crystal & space group & case & functional & remark & result \\
\hline
Nb5W2Mo5 & C2/m & V substituting for Nb (next to 6 Mo, 6 Nb and 2 W), 1 in 15 & HSE06 hybrid DFT & - & density of states within about 0.4 eV of the Fermi level 0.502 states/eV per atom \\
Nb$_{2}$W$_{3}$Si$_{3}$C$_{8}$ & P3m1, trigonal & $\mathrm{Ga_{Si}}$ (site 1 of 3), 16.7% Ga doping & HISS+SOC & - & density of states within about 0.4 eV of the Fermi level 0.307 states/eV per atom \\
Ba$_{4}$Bi$_{2}$S & C2/m, monoclinic & $\mathrm{V_{S}}^{×}$, 28-atom supercell & r2SCAN meta-GGA & doubtful: the moment doesn't fit the electron count, so bands are partly filled on this k-mesh & calculated gap between filled and empty levels 0.000 eV \\
Mg$_{3}$YSc$_{3}$ & P6$_{3}$/m, hexagonal & (0001) facet, 5.2 Å thick & r2SCAN meta-GGA & - & surface energy 1.1 J/m² \\
Ag$_{2}$In & Pnma, orthorhombic & (010) facet, 4.2 Å thick & DFT (PBEsol) & doubtful & density of states within about 0.2 eV of the Fermi level 0.283 states/eV per atom \\
Mg$_{2}$CdHg$_{5}$Se$_{2}$Te$_{6}$ & P1, triclinic & - & r2SCAN meta-GGA & doubtful: the gap is so narrow that the bands may be inverted & mean electron mass 0.03 electron masses \\
HgZn$_{5}$Se$_{2}$Te$_{4}$ & P3, trigonal & $\mathrm{Bi_{Se}}$ (next to 4 Zn), 16.7% Bi doping & HSE06 hybrid DFT & - & calculated widest gap near the Fermi level 1.289 eV; calculated gap between filled and empty levels 0.000 eV \\
Cr2Rh3Pt4 & C2/m & (001) surface, 15.3 Å film & r2SCAN meta-GGA & not the ground state; doubtful & net moment 0.3 μB per atom \\
Y3WHf3N8 & R-3m & - & DFT (PBEsol) & - & volume 13 Å³ per atom \\
ZnPbTi$_{4}$N$_{2}$ & P$\bar{6}$m2, hexagonal & - & LDA (VWN) & - & density of states within about 0.4 eV of the Fermi level 0.587 states/eV per atom \\
H$_{4}$Al$_{2}$Si$_{2}$O$_{9}$ & P1, triclinic & - & HSE06+D3 & - & calculated band gap 7.1 eV \\
W3Mo2S5Se5 & Cm & sheet, 1 layer & optB88-vdW & doubtful & ionization potential 5.8 eV \\
Cs$_{2}$MgSnTe$_{4}$ & I$\bar{4}$2m, tetragonal & (100) facet, 4.5 Å thick & TASK & - & ionization potential 5.4 eV \\
Ba2CdB2O6 & - & (100) film, about 8 Å thick, with Ca for the outermost Ba & HSE12s & - & calculated band gap 4.3 eV \\
CaBi$_{2}$F$_{8}$ & I4/mmm, tetragonal & - & PBEsol+D3(BJ) & doubtful & hole mass (harmonic mean over directions) 3.934 m_e \\
Y2Pd5PtSi & Cm & - & SOGGA11 & doubtful: it includes the strain energy of another functional's geometry & energy of formation -1.0 eV per atom \\